Calculated properties

ZrPtGe (space group Pnma), compare: structure; LDA against the same structure; energy in LDA above the lower structure in its try's report -28 meV per atom
GeSbTi (space group #62), compare: structure; LDA against the same structure; energy in LDA above the lower structure in its try's report 46 meV per atom
Ba$_2$Pd$_2$Sn intermetallic (space group #15), compare: structure; LDA against the same structure; energy in LDA above the lower structure in its try's report 24 meV per atom
nickel platinum germanide (NiPtGe) (space group #62), compare: structure; LDA against the same structure; energy in LDA above the lower structure in its try's report 26 meV per atom